Calculated properties

Al4AuPd3Ca2 (P-4m2), zirconium dopant on a calcium site, 1 in 8; GGA-PBEsol; average DOS within approximately ±0.4 eV of the Fermi level 0.538 states/eV per atom
L12 Ni3Ge (Pm-3m), gold dopant on a nickel site, 16.7% Au; MS-PBEl; average DOS within approximately ±0.4 eV of the Fermi level 0.592 states/eV per atom